Task: estimate the HSE06 on r2SCAN+rVV10 geometries result for cubic rocksalt (B1) Al0.67Sc0.33N with calcium and silicon substituting 2.08% and 2.08% of the cations, respectively (0 GPa, Al30Sc16SiCaN48 quasirandom supercell, single configuration) (remark: not checked against measurements).
Answer: valence band top measured from that of the wurtzite phase, using anion alignment 1.23 eV and ΔEc relative to wurtzite (anion-aligned) -1.07 eV

Q: What does HSE06 on r2SCAN+rVV10 geometries give for cubic zinc-blende ZnO with 16.7% of the cations substituted by Li and 16.7% by Y (0 GPa, Zn32Li8Y8O48 quasirandom supercell, single configuration) (remark: not checked against measurements)?
A: The valence band top measured from that of the wurtzite phase, using anion alignment is -0.11 eV and the ΔEc relative to wurtzite (anion-aligned) is -0.04 eV.

Q: What does HSE06 on r2SCAN+rVV10 geometries give for cerium-doped, cation-deficient Zn0.67Mg0.33O, hexagonal BN-like polymorph with planarity enforced, 2.08% dopant and 2.08% compensating vacancies on cation sites (0 GPa, Zn30Mg16CeO48 quasirandom supercell, single configuration) (remark: not checked against measurements)?
A: The valence band top measured from that of the wurtzite phase, using anion alignment is 0.12 eV and the ΔEc relative to wurtzite (anion-aligned) is 0.30 eV.

Task: estimate the HSE06 on r2SCAN+rVV10 geometries result for zinc blende Zn0.67Mg0.33O with Ti on 4.17% of the cation sites and compensating vacancies on 4.17% of the cation sites (stress-free, one quasi-random Zn28Mg16Ti2O48 cell) (remark: not checked against measurements).
Answer: valence band top measured from that of the wurtzite phase, using anion alignment 0.29 eV and ΔEc relative to wurtzite (anion-aligned) -0.20 eV

Task: estimate the HSE06 on r2SCAN+rVV10 geometries result for planar-constrained hexagonal h-GaN with 25% of the cations replaced by Be and 25% by Sn (0 GPa, Ga24Be12Sn12N48 quasirandom supercell, single configuration) (remark: not checked against measurements).
Answer: valence band top measured from that of the wurtzite phase, using anion alignment 0.88 eV and ΔEc relative to wurtzite (anion-aligned) -0.07 eV

Task: estimate the HSE06 on r2SCAN+rVV10 geometries result for hexagonal AlN (layered, basal planes fixed flat) with site occupancies of 4.17% Si (cation) and 4.17% C (anion) (0 GPa, Al46Si2C2N46 quasirandom supercell, single configuration) (remark: not checked against measurements).
Answer: valence band top measured from that of the wurtzite phase, using anion alignment 0.87 eV and ΔEc relative to wurtzite (anion-aligned) 0.29 eV

Task: estimate the HSE06 on r2SCAN+rVV10 geometries result for Ca-doped zinc-blende Zn0.67Mg0.33O (4.17% of cations replaced) (0 GPa, Zn30Mg16Ca2O48 quasirandom supercell, single configuration) (remark: not checked against measurements).
Answer: valence band top measured from that of the wurtzite phase, using anion alignment 0.01 eV and ΔEc relative to wurtzite (anion-aligned) -0.11 eV

Q: What does HSE06 on r2SCAN+rVV10 geometries give for layered hexagonal (held flat) ZnO with Ga on 4.17% of the cation sites and compensating vacancies on 2.08% of the cation sites (stress-free, one quasi-random Zn45Ga2O48 cell) (remark: not checked against measurements)?
A: The valence band top measured from that of the wurtzite phase, using anion alignment is -0.20 eV and the ΔEc relative to wurtzite (anion-aligned) is 0.04 eV.